Simulation summary

1. CoSc₇Cl₁₂ [R3̄, No. 148], neutral Clᵢ defect, 40-atom cell: DFT (PBEsol) computed energy separation between the highest filled and lowest empty states 0.000 eV
2. Fe₈Mn₃Si₅ [Pm3̄m, No. 221]: PBEsol+DMFT largest persistent d-electron local moment in the paramagnet 2.710 Bohr magnetons, largest instantaneous d-shell magnetic moment 3.042 Bohr magnetons